First-principles data

Task: estimate the MACE-MPA-0 (machine-learned potential) result for Zn$_{3}$Hg$_{2}$S$_{2}$Te$_{3}$ [R3m, #160] (+1.5% strain applied along the [1$\bar{1}$00] axis).
Answer: atomic volume 28.8 Å³ per atom

Task: estimate the vdW-DF2 result for stannite SnCdCu$_{2}$Te$_{4}$ (+3% strain applied along the [110] axis).
Answer: atomic volume 34.8 Å³ per atom

Task: estimate the DFT-r2SCAN result for Zr$_{3}$Sb [I$\bar{4}$, #82].
Answer: atomic volume 23.2 Å³ per atom

Task: estimate the DFT-PBEsol result for Rh2Pt5 [C2/m] (+1% uniaxial strain along [100]).
Answer: atomic volume 14.6 Å³ per atom